Compound; Space group; Theory; Remark; Photon energy at which the direct absorption coefficient reaches 1 μm⁻¹ [eV]; Calculated absorption onset relative to the band gap [eV]; Photon energy at which the direct absorption coefficient reaches 10 μm⁻¹ [eV]; α_dir(589 nm) [per μm]; Theoretical maximum power conversion efficiency of a 0.5 μm thick solar cell from direct absorption [%]
PrNdCl6; P-6; r2SCAN+rVV10 shifted to the HSE06 gap; 4f levels left out; 5.95; 0.32; 6.21; 0.00; 0.0
(NH4)3Al2(PO4)3; C2/c; r2SCAN shifted to the HSE06 gap; -; 7.84; 1.00; 8.81; 0.00; 0.0